When the gas-phase dissociative ionization e⁻ + SnCl(OEt) → Sn(OEt)⁺ + Cl + 2 e⁻ is calculated with B2GP-PLYP-D3(BJ)//ωB97X-D3(BJ) (remark: not checked against measurements), the minimum energy thermochemically required for the reaction at 0 K is 10.44 eV.